Calculated properties

We ran HSE06@PBE on the (100) surface of orthorhombic ZnSiN2 (Pna21) (10.5 Å film) and found that its ionization energy is 6.55 eV.